First-principles data

r²SCAN gives cleavage through a sheet of Ag on Cu sites in the (111) plane of copper (Cu) (Fm-3m) (Ag areal density 2.01 nm⁻², i.e. 1 per 9 in-plane primitive cells, uncharged cell, interlayer spacing 2.06 Å at the cut) (remark: this method missed its lab check) a change in relaxed work of separation per Ag atom (bulk-to-surface segregation energy, negative if embrittling) of -0.58 eV and a relative change in relaxed work of separation with respect to the pure crystal of -5.9 %.
RPBE on rescaled r²SCAN geometries predicts that cleavage through a sheet of Ag on Ru sites in the (0001) plane of elemental ruthenium (Ru) (P63/mmc) (Ag areal density 3.95 nm⁻², i.e. 1 per 4 in-plane primitive cells, uncharged cell, interlayer spacing 2.13 Å at the cut) (remark: the same calculation in r2SCAN missed its lab check) has a change in relaxed work of separation per Ag atom (bulk-to-surface segregation energy, negative if embrittling) of -1.74 eV and a relative change in relaxed work of separation with respect to the pure crystal of -22.1 %.